Computed values

| compound | symmetry | system | method | result |
|---|---|---|---|---|
| Sr$_5$Pb$_3$F | #69 | substitutional In impurity at the Pb site ($\mathrm{In_{Pb}}$) (9-fold site), sublattice concentration 1/12 | HSE12s | N(E) within ~0.4 eV of E$_F$ 0.493 states/eV per atom |
| Fe$_3$Te$_4$ | #148 | substitutional P impurity at the Te site ($\mathrm{P_{Te}}$) (3-fold site), sublattice concentration 1/16 | DFT-LDA | N(E) within ~0.4 eV of E$_F$ 0.869 states/eV per atom; degree of spin polarisation around E$_F$ 4.99 %; total magnetization of the cell 20.01 μ_B; highest spin magnetic moment among all atomic sites 1.942 μ_B |